Simulation summary

According to r²SCAN, the Σ37 (43-70)[0001] symmetric tilt grain boundary in hcp Ru (remark: may depend on the cell's size) has a shortest Ru-Ru contact of 2.48 Å.